formula & space group & functional & result \\
\hline
MnAl2Te4 & Pnma & r²SCAN+rVV10 & occupation n_3d per Mn atom 5.4; mean energy of the filled manganese 3d states measured from the valence band edge -3.43 eV; occupation n_3p per Al atom 1.8; occupation n_5s per Te atom 1.7; mean energy of the filled tellurium 5s states measured from the valence band edge -11.47 eV; occupation n_5p per Te atom 4.5 \\
CaLa2Cu2O6 & I4/mmm & r²SCAN & occupation n_2p per O atom 5.0; mean energy of the filled oxygen 2p states measured from the valence band edge -3.15 eV \\
In$_{3}$AgPt$_{2}$YLa$_{2}$ & Amm2 & r²SCAN & occupation n_5d per La atom 2.2; mean energy of the filled lanthanum 5d states measured from the Fermi level -2.45 eV; occupation n_4f per La atom 0.2; mean energy of the filled lanthanum 4f states measured from the Fermi level -1.83 eV; occupation n_4d per Y atom 1.9; mean energy of the filled yttrium 4d states measured from the Fermi level -2.41 eV \\
In$_{3}$PdBa & I4mm & r²SCAN & occupation n_5p per In atom 2.2; mean energy of the filled indium 5p states measured from the Fermi level -2.43 eV \\
SnCu$_{5}$Th & Pnma & r²SCAN & occupation n_6d per Th atom 3.2; mean energy of the filled thorium 6d states measured from the Fermi level -3.19 eV; occupation n_5f per Th atom 0.6; mean energy of the filled thorium 5f states measured from the Fermi level -2.28 eV; occupation n_3d per Cu atom 9.7; mean energy of the filled copper 3d states measured from the Fermi level -3.38 eV \\
RhBa$_{6}$I$_{3}$Br$_{2}$ & C2/m & r²SCAN+rVV10 & occupation n_4p per Br atom 5.8; mean energy of the filled bromine 4p states measured from the Fermi level -6.15 eV \\
BiSrAs & Cmcm & r²SCAN+rVV10 & occupation n_6s per Bi atom 1.8; mean energy of the filled bismuth 6s states measured from the Fermi level -10.62 eV; occupation n_6p per Bi atom 3.6; mean energy of the filled bismuth 6p states measured from the Fermi level -2.20 eV; occupation n_4s per As atom 1.8; mean energy of the filled arsenic 4s states measured from the Fermi level -10.69 eV \\
Pt2GeSi2 & P21/m & r²SCAN & occupation n_5d per Pt atom 8.9; mean energy of the filled platinum 5d states measured from the Fermi level -4.45 eV; occupation n_4s per Ge atom 1.5; mean energy of the filled germanium 4s states measured from the Fermi level -8.75 eV; occupation n_4p per Ge atom 2.6; mean energy of the filled germanium 4p states measured from the Fermi level -4.23 eV \\